{"compound": "Cmcm ScSi(010) on R-3m Bi2Te3(0001)", "method": "r2SCAN+rVV10", "remark": "this method failed a lab check: work of separation", "work of separation (WoS) [J/m2]": 0.99}
{"compound": "tetragonal Zr₅Te₄(110)/zircon-type ZrSiO₄(110) stack", "method": "r2SCAN+rVV10", "remark": "this method failed a lab check: work of separation", "work of separation (WoS) [J/m2]": 0.71}